Calculated properties

Na2H4AlO4Cl (No. 129) by EV93 -> average electronic part of the relative permittivity 2.270, n_avg (long-wavelength limit, mean over directions) 1.507, birefringence n∥ − n⊥ relative to the optic axis -0.010
Ca3LaSe4 (No. 65) by r²SCAN -> volume per atom 26.8 A^3/atom